Calculated properties

Calculations on CdCoS2Sb2 [No. 6] (biaxially strained by -2% in the (001) plane) with DFT-LDA yield an a of 5.058 Å, a unit cell dimension b of 3.645 Å, a unit-cell parameter c of 6.309 Å, a D_calc of 6.840 g/cm³, an average distance from each atom to its closest neighbor of 2.383 Å and a min. Cd–1NN distance of 2.547 Å.
With r²SCAN, we obtain for BaO3Ta [No. 221] a vL (polycrystal) of 6.107 km/s, a speed of sound (shear waves, polycrystal) of 3.376 km/s and a Debye characteristic temperature from elastic data of 467.6 K.